Calculated properties

crystal; symmetry; method; index of refraction at 589 nm for light polarized perpendicular to the c-axis; index of refraction for c-polarized light (589 nm)
AlAgRb2H6; #139; r²SCAN shifted to the HSE06 gap; 2.12; 2.11